formula & symmetry & system & theory & remark & result \\
\hline
freestanding (010)-oriented Hf0.5Zr0.5O2 thin film 6 cation layers thick, cut from the ferroelectric orthorhombic Pca2_1 phase & - & polar axis c, Hf and Zr in alternate planes, with 1 × (O replaced by 2 F) on each face per 27 Å² cell & r2SCAN+rVV10 & not checked against measurements & surface energy (mean of both faces, relative to the crystal and free HF and H2O at 0 K) 0.55 J/m²; energy with respect to the bulk monoclinic (P21/c) phase and isolated HF and H2O molecules at 0 K 191.1 meV per cation; bulk energy difference ΔE, parent phase minus monoclinic (P21/c) phase 38.7 meV per cation; substitution energy per O replaced with 2 F, relative to the clean slab, with HF as reactant and H2O as by-product (negative if exothermic) -2.735 eV; magnitude of the vacuum-level offset between the two faces 0.01 eV; ionisation potential shift relative to the clean slab (measured from the bulk valence band maximum, averaged over the two faces) 1.19 eV \\
WSi2 & I4/mmm & (211) surface, outer planes as cut: W/Si/Si/W at depths of 0.0/0.5/0.9/1.4 Å, axes: 3.2 × 3.2 × 7.9 Å & rev-vdW-DF2 & not checked against measurements & surface energy (at mid-range chemical potentials) 3.33 J/m²; surface energy (Si-poor limit) 3.20 J/m²; surface energy (Si-rich limit) 3.45 J/m² \\
freestanding HfO2 membrane with (011) faces and 8 cation layers, derived from the monoclinic P21/c polymorph & - & with 1 × (3 O replaced by 2 N) on each face per 37 Å² cell & LDA on r2SCAN+rVV10 geometries & not checked against measurements & surface energy (mean of both faces, relative to the crystal and free NH3 and H2O at 0 K) 4.00 J/m²; energy with respect to the bulk monoclinic (P21/c) phase and isolated NH3 and H2O molecules at 0 K 1163.5 meV per cation; reaction energy per 3 O replaced by 2 N in the bare film, consuming NH3 and releasing H2O (negative if favorable) 5.046 eV; magnitude of the vacuum-level offset between the two faces 0.00 eV \\
a free-standing (011) film of 8 cation layers cut from polar orthorhombic (Pca21) ZrO2 & - & polar axis c, with 1 × (Cl⁻ added on the positive face and H⁺ added on the negative face) per 38 Å² cell & r2SCAN on r2SCAN+rVV10 geometries & not checked against measurements & surface energy (mean of both faces, relative to the crystal and free HCl at 0 K) 1.04 J/m²; E_form from bulk monoclinic P21/c and free molecular HCl at 0 K 358.0 meV per cation; bulk energy difference ΔE, parent phase minus monoclinic (P21/c) phase 50.0 meV per cation \\
substrate-free film of 6 cation layers cut parallel to (110) from crystalline TiO2 of the α-PbO2 structure type (Pbcn) & - & indexed on a 4.5 × 5.5 × 4.9 Å cell, bare & one-shot HSE06 on r2SCAN+rVV10 orbitals and geometries & not checked against measurements & surface energy (mean of both faces) 1.02 J/m² \\
Ru (30-31) surface & P6_3/mmc & unreconstructed, terrace ending in a close pair of planes, vicinal to (10-10), lowest-energy edge termination in PBEsol, whose least coordinated atom is Ru with 8 neighbours & LDA on rescaled PBEsol geometries & not checked against measurements & surface energy 3.64 J/m² \\
Al3Ti & I4/mmm & (213) surface, outer planes as cut: Ti/Al/Al/Al at depths of 0.0/0.4/0.7/1.1 Å, axes: 3.8 × 3.8 × 8.6 Å & r2SCAN+rVV10//rev-vdW-DF2 & not checked against measurements & surface energy (at mid-range chemical potentials) 2.39 J/m² \\
isolated slab of 3 cation layers cleaved from bulk α-Al2O3 (corundum, R-3c) along the (01-12) plane & - & indexed on a 4.8 × 4.8 × 13.0 Å cell, bare & r2SCAN on r2SCAN+rVV10 geometries & not checked against measurements & surface energy (mean of both faces) 2.29 J/m²; energy relative to the bulk α (corundum, R-3c) phase 1160.1 meV per cation; magnitude of the vacuum-level offset between the two faces 1.89 eV \\
ZrSi2 & Cmcm & (111) surface, outer planes as cut: Zr/Zr/Si/Si2 at depths of 0.0/0.7/0.9/1.7 Å, axes: 3.7 × 14.8 × 3.7 Å & optB88-vdW//rev-vdW-DF2 & not checked against measurements & surface energy (at mid-range chemical potentials) 2.33 J/m² \\
Mo3Si (211) surface & Pm-3n & outer planes as cut: Mo2/Mo2/Mo2Si2/Mo2 at depths of 0.0/1.0/1.5/2.0 Å & optB88-vdW//rev-vdW-DF2 & not checked against measurements & surface energy (at mid-range chemical potentials) 3.14 J/m² \\